| crystal | space group | case | method | remark | result |
|---|---|---|---|---|---|
| orthorhombic NbMo | Cmmm, orthorhombic | - | DFT-LDA | - | D(E) averaged from about 0.2 eV below to about 0.2 eV above E_F 0.587 states/eV per atom; mean Fermi speed 8.175 10⁵ m/s |
| tetragonal Li2NbSe2 | P-4m2, tetragonal | +2.4% biaxial strain in the (001) plane, other dimensions held | GGA-PBEsol | - | D(E) averaged from about 0.2 eV below to about 0.2 eV above E_F 0.778 states/eV per atom; strain energy per atom 6.182 meV per atom; mean in-plane normal stress in the tension-positive convention 2.151 GPa |
| C54-TiSi2 | - | - | GGA-PBEsol | - | D(E) averaged from about 0.2 eV below to about 0.2 eV above E_F 0.363 states/eV per atom |
| hexagonal NbWS4 | P-6m2, hexagonal | +0.5% biaxial strain in the (0001) plane | PBE+D3(BJ) | - | D(E) averaged from about 0.2 eV below to about 0.2 eV above E_F 0.428 states/eV per atom; strain energy per atom 0.744 meV per atom; mean in-plane normal stress in the tension-positive convention 1.335 GPa |
| Ba2InBi | Amm2 | +3.6% shear strain between [100] and [001] | WC | - | D(E) averaged from about 0.2 eV below to about 0.2 eV above E_F 0.528 states/eV per atom; mean Fermi speed 3.657 10⁵ m/s; strain energy per atom 1.324 meV per atom; τ_shear 0.295 GPa |
| orthorhombic MoSnS4 | Cmmm, orthorhombic | on the lattice of VSnS4 | r2SCAN meta-GGA | - | D(E) averaged from about 0.2 eV below to about 0.2 eV above E_F 0.356 states/eV per atom; spin polarization near E_F 43.90 %; maximum atom-resolved spin moment 1.476 μ_B |
| FeCo3 | P4/mmm | +2% biaxial strain in the (100) plane, other dimensions held | PW91 | - | D(E) averaged from about 0.2 eV below to about 0.2 eV above E_F 1.085 states/eV per atom; mean Fermi speed 3.014 10⁵ m/s; spin polarization near E_F -69.46 %; maximum atom-resolved spin moment 2.676 μ_B |
| orthorhombic Zr2SiAs | Pmn2_1, orthorhombic | - | PBE+rVV10L | - | D(E) averaged from about 0.2 eV below to about 0.2 eV above E_F 0.457 states/eV per atom |
| L12 HfIr3 | - | - | GGA-PBE | - | D(E) averaged from about 0.2 eV below to about 0.2 eV above E_F 0.714 states/eV per atom; mean Fermi speed 4.828 10⁵ m/s; Voigt–Reuss–Hill shear modulus 155.8 GPa; aggregate Young's modulus Y (VRH) 394.5 GPa; C11 416.6 GPa; C12 214.0 GPa |
| TiMoAlC | P-3m1 | - | GGA-PBEsol | - | D(E) averaged from about 0.2 eV below to about 0.2 eV above E_F 0.304 states/eV per atom |
| orthorhombic ZrTi2Si2Ge | Cmmm, orthorhombic | at 15 GPa | GGA-PBEsol | - | D(E) averaged from about 0.2 eV below to about 0.2 eV above E_F 0.501 states/eV per atom |
| trigonal TaSi3C2Ge2 | P3m1, trigonal | - | DFT-LDA | - | D(E) averaged from about 0.2 eV below to about 0.2 eV above E_F 0.245 states/eV per atom |
| cubic SiGa | Fm-3m, cubic | - | GGA-PBE | - | D(E) averaged from about 0.2 eV below to about 0.2 eV above E_F 0.405 states/eV per atom; mean Fermi speed 13.60 10⁵ m/s |
| tetragonal Cd2LaTaN4 | I-4m2, tetragonal | at 6 GPa | WC | - | D(E) averaged from about 0.2 eV below to about 0.2 eV above E_F 0.068 states/eV per atom |
| tetragonal KNi2Se2 | I4/mmm, tetragonal | +2.4% biaxial strain in the (001) plane | DFT-LDA | - | D(E) averaged from about 0.2 eV below to about 0.2 eV above E_F 1.032 states/eV per atom |
| rhombohedral CdMnO2 | R-3m, rhombohedral | +2.25% biaxial strain in the (0001) plane | LAK | not the ground state; doubtful | D(E) averaged from about 0.2 eV below to about 0.2 eV above E_F 0.046 states/eV per atom; spin polarization near E_F 90.02 % |
| cubic KNaVF6 | F-43m, cubic | - | rSCAN | doubtful: the run may have ended in a false, metastable or unconverged electronic or spin state | D(E) averaged from about 0.2 eV below to about 0.2 eV above E_F 0.824 states/eV per atom; spin polarization near E_F 100 %; maximum atom-resolved spin moment 0.992 μ_B |
| CuPt-ordered Ga2AsSb | R3m | - | PBEsol+D3 | - | D(E) averaged from about 0.2 eV below to about 0.2 eV above E_F 0.024 states/eV per atom |
| Cd2GaNbO6 | P4/mmm | on the lattice of Pb2GaNbO6 | GGA-PBEsol | doubtful | D(E) averaged from about 0.2 eV below to about 0.2 eV above E_F 0.040 states/eV per atom |
| NbW2Mo | Cmm2 | -3% biaxial strain in the (010) plane | GGA-PBEsol | - | D(E) averaged from about 0.2 eV below to about 0.2 eV above E_F 0.434 states/eV per atom; mean Fermi speed 7.589 10⁵ m/s; strain energy per atom 46.55 meV per atom; mean in-plane normal stress in the tension-positive convention -15.91 GPa |
| rhombohedral CuGaF4 | R-3m, rhombohedral | - | GGA-PBE | doubtful | D(E) averaged from about 0.2 eV below to about 0.2 eV above E_F 0.329 states/eV per atom |
| TiTaSiGe | Pmn21 | - | GGA-PBE | - | D(E) averaged from about 0.2 eV below to about 0.2 eV above E_F 0.625 states/eV per atom |
| orthorhombic In2AlAsSb2 | F222, orthorhombic | +3% biaxial strain in the (001) plane | TPSS | - | D(E) averaged from about 0.2 eV below to about 0.2 eV above E_F 0.429 states/eV per atom; strain energy per atom 12.81 meV per atom; mean in-plane normal stress in the tension-positive convention 2.877 GPa |
| hexagonal LiMg7 | P-6m2, hexagonal | +1% biaxial strain in the (0001) plane | r2SCAN meta-GGA | - | D(E) averaged from about 0.2 eV below to about 0.2 eV above E_F 0.342 states/eV per atom; strain energy per atom 1.277 meV per atom; mean in-plane normal stress in the tension-positive convention 0.910 GPa |